## Ta4Nb3VC8 in P2/m, No. 10, neutral tantalum vacancy (site 1 of 3), 32-atom cell, chemical potentials of the pure elements
HSE06 hybrid DFT results
remark: doubtful: it includes the strain energy of another functional's geometry
E_form: 4.76 eV

## K2SrZn2Se3S in Cm, No. 8
SevenNet-0+D3(BJ) (machine-learned potential) results
volume: 26.7 Å³/atom

## SrMgZn in P-6m2, No. 187, aluminum incorporated on the zinc sublattice, substituted fraction x = 1/12
r2SCAN meta-GGA results
lattice parameter a: 4.864 angstrom
lattice parameter c: 4.295 angstrom
⟨d_NN⟩ (dopant site, 3-fold coordination): 2.819 angstrom
ΔV_atom/V_atom: 0.081 %

## AlAsSiS in P3m1, No. 156
r2SCAN+D3(BJ) results
average electron effective mass: 0.53 mₑ

## CoPdNi4 in P3m1
DFT (PBEsol) results
C13: 129.1 GPa
C33: 400.8 GPa
C44: 84.12 GPa
highest spin magnetic moment among all atomic sites: 1.751 μ_B
Poisson's ratio (Hill): 0.303
longitudinal wave velocity of the polycrystalline aggregate: 6.030 km/s

## Cs2LiCoC6N6 in Fm-3m
r2SCAN meta-GGA results
lattice parameter a: 10.46 angstrom

## InGa3N2As2 in Cm
r2SCAN meta-GGA results
electronic DOS in a window of about ±0.2 eV centered on the Fermi energy: 0.159 states/eV per atom

## Mg2PtSn in P4/mmm, No. 123
WC results
remark: doubtful
electronic DOS in a window of about ±0.2 eV centered on the Fermi energy: 0.324 states/eV per atom